| Formula | System | Functional | Mean distance to the nearest neighbour [Å] | Height between the outermost atoms [Å] | Distance from a replaced site to the nearest atom of the rest of the film [Å] |
|---|---|---|---|---|---|
| ZrB2 | (10-11)-oriented film, thickness ~13 Å, Hf replacing the outermost Zr atoms | PBEsol | 2.022 | 11.23 | 2.435 |